Calculated properties

## adsorbate-free Ir(111), surface Ir atom (bonded to H and 9 Ir; 0.1 Å above the adsorbate-free surface's top heavy atom) beside adsorbed atomic H, surface coverage 0.98 nm⁻²
RPBE ΔSCF on r2SCAN+rVV10 geometries results
Ir 4f7/2 BE (vs. EF, one-point calibration to experiment): 60.54 eV
EB(Ir 4f7/2) − EB(substrate Ir 4f7/2): -0.27 eV